Calculated properties

MS-B86bl run on CoPd2 (Immm), +0.75% biaxial strain in the (001) plane finished: density of states N(E) averaged over approximately EF ± 0.2 eV = 0.567 states/eV per atom, Fermi velocity averaged over the Fermi surface = 5.185 10⁵ m/s, spin polarization near the Fermi level = -48.28 %, maximum local spin moment = 2.177 Bohr magnetons
PBEsol run on Hf₄MnFe₃ (P4/mmm, No. 123), external pressure of 4 GPa finished: density of states N(E) averaged over approximately EF ± 0.2 eV = 0.602 states/eV per atom, maximum local spin moment = 0.000 Bohr magnetons
HSE06 run on NiAs-type IrSb finished: density of states N(E) averaged over approximately EF ± 0.2 eV = 0.362 states/eV per atom, Fermi velocity averaged over the Fermi surface = 10.13 10⁵ m/s
HSE06 run on Ca₂IrNi₃P₄ (P-4m2, No. 115), external pressure of 4 GPa (remark: doubtful: the cell isn't fully relaxed) finished: density of states N(E) averaged over approximately EF ± 0.2 eV = 0.384 states/eV per atom
r2SCAN run on Pb₂MnTe₄ (R-3m, No. 166) finished: density of states N(E) averaged over approximately EF ± 0.2 eV = 0.471 states/eV per atom, spin polarization near the Fermi level = 51.64 %, maximum local spin moment = 4.050 Bohr magnetons
HSE06 run on ordered In₁.₅Al₀.₅NP (Cm, No. 8), using the In₃AlN₂As₂ cell parameters finished: density of states N(E) averaged over approximately EF ± 0.2 eV = 0.060 states/eV per atom
r2SCAN run on TaTiMn (Imma, No. 74), using the TaVMn cell parameters finished: density of states N(E) averaged over approximately EF ± 0.2 eV = 0.642 states/eV per atom
PBEsol run on MnNi₆Cu (P4/mmm, No. 123) finished: density of states N(E) averaged over approximately EF ± 0.2 eV = 1.299 states/eV per atom, spin polarization near the Fermi level = -18.52 %, isotropic shear modulus μ (Hill approximation) = 98.77 GPa, VRH Young's modulus = 254.6 GPa, elastic stiffness c11 = 276.5 GPa, elastic stiffness c12 = 170.7 GPa
r2SCAN+SOC run on Nb₃In (P4/mmm, No. 123) finished: density of states N(E) averaged over approximately EF ± 0.2 eV = 0.599 states/eV per atom
r2SCAN run on LaCuPb (P6₃mc, No. 186) finished: density of states N(E) averaged over approximately EF ± 0.2 eV = 0.196 states/eV per atom
rev-vdW-DF2 run on V₃SSe₅ (Cm, No. 8) finished: density of states N(E) averaged over approximately EF ± 0.2 eV = 0.508 states/eV per atom, spin polarization near the Fermi level = -38.10 %, maximum local spin moment = 0.823 Bohr magnetons
r2SCAN+D3(BJ) run on CaYAu₂Sn₂ (P-3m1, No. 164), using the CaYCu₂Sn₂ cell parameters finished: density of states N(E) averaged over approximately EF ± 0.2 eV = 0.458 states/eV per atom